Calculated properties

We ran DD-RSH-CAM on substitutional Lu on the Ta site in wolframite-type scandium tantalate (12.5% Lu substitution) (remark: doubtful) and found that its calculated largest gap near E_F is 3.501 eV. We ran DFT (r2SCAN) on substitutional Mn on the Sn site in 4H-tin disulfide (1 in every 18 substituted) (remark: doubtful: it includes the strain energy of another functional's geometry) and found that its substitution energy E_sub is -0.53 eV.